## amorphous SiO₂ with 4.1 OH/nm², TiI4 adsorbed on a full inhibitor layer of (dimethylamino)trimethylsilane (bound by SiMe3(NMe2) + H* → SiC3H9* + C2H7N; 2.8 per nm²), 1.45 nm² cell
r2SCAN+rVV10 results
remark: one patch of a glass that a learned potential made; the slab has a lower form
d(I_mol···H_inh), shortest: 3.20 Å
h(Ti) of the precursor above the uppermost heavy atom of the unperturbed layer: 2.5 Å
Q_Bader(adsorbate): 0.03 e